Computed values

crystal  symmetry  system  functional  remark  result
MoGeSi  I4mm  +1.5% uniaxial strain along [001], other dimensions held  LDA  -  density of states within about 0.2 eV of the Fermi level 0.150 states/eV per atom; mean Fermi velocity 4.413 10⁵ m/s
TaOTe  #31  at a pressure of 7.5 GPa  r2SCAN  -  density of states within about 0.2 eV of the Fermi level 0.554 states/eV per atom
PtCo3V2Si2  #6  -  LDA  -  density of states within about 0.2 eV of the Fermi level 0.666 states/eV per atom
Co2NiSi6  #139  under biaxial strain of +2.4% in the (001) plane, other dimensions fixed  PBEsol  -  density of states within about 0.2 eV of the Fermi level 0.259 states/eV per atom; energy relative to the unstrained cell 17.34 meV/atom; mean in-plane stress, positive in tension 8.648 GPa
Ni2AsI  -  free-standing 2D crystal  PBEsol  -  density of states within about 0.2 eV of the Fermi level 1.366 states/eV per atom; spin polarisation near the Fermi level -10.94 %; largest spin moment on one atom 0.383 μB
InTiCN  #123  -  AM05  -  density of states within about 0.2 eV of the Fermi level 0.327 states/eV per atom; mean Fermi velocity 5.323 10⁵ m/s
Pd2Ge  #194  at a pressure of 3 GPa  revPBE  -  density of states within about 0.2 eV of the Fermi level 0.544 states/eV per atom
FeCo9  #187  -  PBE  -  density of states within about 0.2 eV of the Fermi level 0.950 states/eV per atom; spin polarisation near the Fermi level -62.99 %; largest spin moment on one atom 2.389 μB
MnFeCo  #107  under uniaxial strain of -3% in the [110] direction, other dimensions fixed  BLYP  doubtful  density of states within about 0.2 eV of the Fermi level 1.565 states/eV per atom; mean Fermi velocity 2.494 10⁵ m/s; spin polarisation near the Fermi level -28.85 %; largest spin moment on one atom 1.847 μB; energy relative to the unstrained cell 7.212 meV/atom; uniaxial stress, positive in tension -6.810 GPa
In2NP  #164  -  r2SCAN+rVV10  -  density of states within about 0.2 eV of the Fermi level 0.337 states/eV per atom; mean Fermi velocity 7.442 10⁵ m/s
hexagonal close-packed elemental magnesium  -  -  rSCAN  -  density of states within about 0.2 eV of the Fermi level 0.337 states/eV per atom; mean Fermi velocity 10.52 10⁵ m/s
CaPbP  #187  -  r2SCAN  -  density of states within about 0.2 eV of the Fermi level 0.347 states/eV per atom; mean Fermi velocity 6.501 10⁵ m/s
CoNi4Cu5  P-6m2  -  PBE  doubtful  density of states within about 0.2 eV of the Fermi level 1.142 states/eV per atom
W3Nb3PtAg  #47  in the W3Mo3PtAg lattice  LDA (VWN)  -  density of states within about 0.2 eV of the Fermi level 0.968 states/eV per atom
PbSiSb2  #156  in the PbSiBi2 lattice  r2SCAN  -  density of states within about 0.2 eV of the Fermi level 0.267 states/eV per atom; mean Fermi velocity 7.476 10⁵ m/s
AuGaSeTe  -  free-standing 2D crystal  rSCAN  -  density of states within about 0.2 eV of the Fermi level 0.583 states/eV per atom